Compound, Case, Method, Remark, Result
"MoBr4* → MoBr3* + Br* on I-precovered, Si-terminated Mo3Si(110) (5.9 I/nm²)", 1.35 nm² cell, rev-vdW-DF2, this method missed its lab check on clean surfaces' barriers; an adsorbed state may be short-lived, forward activation barrier from the adsorbed reactant 0.54 eV
the reaction Ru(dmpd)2* → Ru(CH3C(CH)CHC(CH2)CH3)(dmpd)* + H* on Ru(10-15) precovered with 5.9 NH per nm², "1.69 nm² cell, dmpd: 2,4-dimethylpentadienyl", r2SCAN+rVV10//rev-vdW-DF2, "the same calculation in rev-vdW-DF2 missed its lab check on clean surfaces' barriers; the layer rearranges into a higher form than its reference, and a lower one may exist; the search may have missed a lower arrangement of the layer", forward activation barrier from the adsorbed reactant 0.22 eV; E_TS − E(gas-phase reactant) -1.98 eV
the reaction Co(CH2CHCH2)(CO)3* → Co(CH2CHCH2)(CO)2* + CO* on Co/Si-terminated CoSi2(110), -, RPBE//rev-vdW-DF2, "an adsorbed state has a lower form, perhaps behind a barrier; DFT didn't follow the whole path; the reactant is unbound in this method, so this means little", forward activation barrier from the adsorbed reactant 0.37 eV
reaction RhCl(CO)* → RhCl* + CO* on Si-terminated MnP-type RhSi(011) (axes b < a < c) precovered with 3.8 Cl per nm², 1.58 nm² cell, r2SCAN+rVV10//rev-vdW-DF2, "the same calculation in rev-vdW-DF2 missed its lab check on clean surfaces' barriers; the barrier may be too high, as the path starts above the reactants' lowest state; the saddle has no imaginary mode on a rigid slab", "forward activation barrier from the adsorbed reactant 1.13 eV; reverse barrier height, E_b,rev, from products at infinite separation on the surface 0.83 eV"
the reaction Mo(CH2CHCHCH2)(CH2CHCCH2)* → Mo(CH2CHCHCH2)* + CH2CHCCH2* on Mo(110) precovered with 8.0 O per nm², 1.12 nm² cell, RPBE//rev-vdW-DF2, "the layer rearranges into a higher form than its reference, and a lower one may exist; DFT didn't follow the whole path", "forward activation barrier from the adsorbed reactant 1.04 eV; reverse barrier height, E_b,rev, from products at infinite separation on the surface 1.28 eV"
dissociation of adsorbed RhCl(CO)2 into adsorbed RhCl(CO) and CO on mixed Al/Rh-terminated RhAl(110) precovered with 15.8 aluminum atoms per nm², 1.01 nm² cell, r2SCAN+rVV10//rev-vdW-DF2, "the same calculation in rev-vdW-DF2 missed its lab check on clean surfaces' barriers; the surface itself rearranges; a bond is so stretched that an adsorbate may be little more than its pieces; an adsorbed state may be short-lived; it may split as it lands; the barrier may be far too high, as the path may not begin at the reactant's lowest pose; the saddle has no imaginary mode on a rigid slab", forward activation barrier from the adsorbed reactant 0.13 eV
"SiCl3OCH3* → SiCl2OCH3* + Cl* elementary reaction on Si-terminated ZrSi2 ((021) facet, axes c < a < b)", -, RPBE//rev-vdW-DF2, "an adsorbed state has a lower form, perhaps behind a barrier; the saddle is mainly another motion than the bond's breaking; the reactant is unbound in this method, so this means little", forward activation barrier from the adsorbed reactant 0.71 eV
the reaction CH3CCH2* → CH3CCH* + H* on Ni/Si-terminated NiSi(010) (axes b < a < c), -, r2SCAN+rVV10//rev-vdW-DF2, the same calculation in rev-vdW-DF2 missed its lab check, forward activation barrier from the adsorbed reactant 0.70 eV
reaction Nb(CH3)3Cl2* → Nb(CH2)(CH3)2Cl2* + H* on Si-terminated NbSi2(10-12) precovered with 9.8 H per nm², 1.53 nm² cell, optB88-vdW//rev-vdW-DF2, "the same calculation in rev-vdW-DF2 missed its lab check on clean surfaces' barriers; the layer rearranges into a higher form than its reference, and a lower one may exist; the surface itself rearranges", forward activation barrier from the adsorbed reactant 0.58 eV
reaction Ir(C2H4)2(Cp)* → Ir(C2H4)2* + (Cp)* on Ir(111) precovered with 3.7 NH per nm², 1.61 nm² cell, r2SCAN+rVV10//rev-vdW-DF2, "the same calculation in rev-vdW-DF2 missed its lab check on clean surfaces' barriers; the layer has a lower arrangement that the search missed; the search may have missed a lower arrangement of the layer; a lower path, on which other bonds change too, may exist; the saddle is mainly another motion than the bond's breaking", forward activation barrier from the adsorbed reactant 1.66 eV; E_TS − E(gas-phase reactant) 0.52 eV
reaction cyclo[C(CH3)CH2CH2CHCH]* → MeCpH* + H* on Hf/N-terminated HfN(100), MeCpH: 1-methylcyclopentadiene, r2SCAN+rVV10//rev-vdW-DF2, the same calculation in rev-vdW-DF2 missed its lab check, forward activation barrier from the adsorbed reactant 1.28 eV
reaction Pt(CH2)(CH3)2(Cp)* → Pt(CH3)2(Cp)* + CH2* on Pt(111), -, r2SCAN+rVV10//rev-vdW-DF2, "the same calculation in rev-vdW-DF2 missed its lab check; an adsorbate's ring lies on the surface, and has nearly left its metal", forward activation barrier from the adsorbed reactant 0.23 eV
"TiSi2(131) surface step C2H6(ad) → C2H5(ad) + H(ad) (Strukturbericht C54, Si/Ti-terminated, cell edges a < b < c)", -, rev-vdW-DF2, "this method missed its lab check; the barrier may be too low, as DFT didn't follow the whole path", forward activation barrier from the adsorbed reactant 0.87 eV; E_TS − E(gas-phase reactant) 0.28 eV
AlH(CH3)F* → AlH(CH3)* + F* on Al/Ru-terminated RuAl(110), -, RPBE//rev-vdW-DF2, the top lies below the separated reactants or products, forward activation barrier from the adsorbed reactant 0.45 eV; E_TS − E(gas-phase reactant) -1.63 eV
the reaction CCCHCC* → CCCCC* + H* on Al/Co-terminated CoAl(110) precovered with 3.3 I per nm², 0.91 nm² cell, optB88-vdW//rev-vdW-DF2, the same calculation in rev-vdW-DF2 missed its lab check on clean surfaces' barriers, "forward activation barrier from the adsorbed reactant 2.26 eV; reverse barrier height, E_b,rev, from products at infinite separation on the surface 1.59 eV; ΔE_a,app (covered − clean), with gas-phase reference states 1.35 eV"
reaction Si3H8* → SiH3SiHSiH3* + H* on Si-terminated IrSi(011) (axes b < a < c) precovered with 2.5 CH2CHCH2 per nm², 1.57 nm² cell, rev-vdW-DF2, "this method missed its lab check on clean surfaces' barriers; it may split as it lands; the layer rearranges into a higher form than its reference, and a lower one may exist", forward activation barrier from the adsorbed reactant 0.83 eV
the reaction CH3CH(CH2)CH3* → CH3C(CH2)CH3* + H* on Al-terminated Ni2Al3(10-11), -, RPBE//rev-vdW-DF2, "the barrier may be too low, as DFT didn't follow the whole path", forward activation barrier from the adsorbed reactant 0.94 eV
reaction Ti(CH3)2(Cp)* → Ti(CH3)(Cp)* + CH3* on Si-terminated TiSi(210) (axes b < c < a), -, r2SCAN+rVV10//rev-vdW-DF2, the same calculation in rev-vdW-DF2 missed its lab check, forward activation barrier from the adsorbed reactant 0.62 eV
the reaction AlH(iPr-amd)* → Al(iPr-amd)* + H* on Co(0001), "iPr-amd: N,N'-diisopropylacetamidinate", optB88-vdW//rev-vdW-DF2, the same calculation in rev-vdW-DF2 missed its lab check, forward activation barrier from the adsorbed reactant 0.34 eV
Rh(acac)(CO)2* → Rh(CO)2* + acac* on Rh(111)/C2H5 (5.1 C2H5 per nm²), "1.57 nm² cell, acac: acetylacetonate", optB88-vdW//rev-vdW-DF2, "the same calculation in rev-vdW-DF2 missed its lab check on clean surfaces' barriers; the barrier may be too high, as the path starts above the reactants' lowest state; a lower path may have been missed", forward activation barrier from the adsorbed reactant 2.35 eV; E_TS − E(gas-phase reactant) 0.69 eV
SiHCl3* → SiHCl2* + Cl* on the Ni-terminated (100) surface of δ-Ni2Si (b < a < c setting) with 2.9 CH2CHCH2/nm² preadsorbed, 1.05 nm² cell, rev-vdW-DF2, "this method missed its lab check on clean surfaces' barriers; the layer rearranges into a higher form than its reference, and a lower one may exist; a pose with a barely broken bond is lower; an adsorbed state may be short-lived; the barrier may be too high, as the path starts above the reactants' lowest state", forward activation barrier from the adsorbed reactant 0.42 eV
formation of Mo(PF3)* and NH* from Mo(NH)(PF3)* on the Mo/N-terminated (001) facet of β-phase Mo2N, -, optB88-vdW//rev-vdW-DF2, "the same calculation in rev-vdW-DF2 missed its lab check; close to its periodic image, so may depend on the cell's size; only an estimate, as no saddle converged; the top lies below the separated reactants or products", forward activation barrier from the adsorbed reactant 0.30 eV
reaction Hf(MeCp)* → Hf* + (MeCp)* on Si-terminated HfSi(210) (axes b < c < a), -, r2SCAN+rVV10//rev-vdW-DF2, the same calculation in rev-vdW-DF2 missed its lab check; a much lower path may exist, forward activation barrier from the adsorbed reactant 2.29 eV
"transfer of one hydrogen atom from CoH(PF3)4* to the surface, leaving Co(PF3)4*, on Co/Si-terminated CoSi(100) with Si preadsorbed at an areal density of 14.1 nm⁻²", 1.56 nm² cell, rev-vdW-DF2, this method missed its lab check on clean surfaces' barriers; the surface itself rearranges, forward activation barrier from the adsorbed reactant 0.22 eV; E_TS − E(gas-phase reactant) -0.43 eV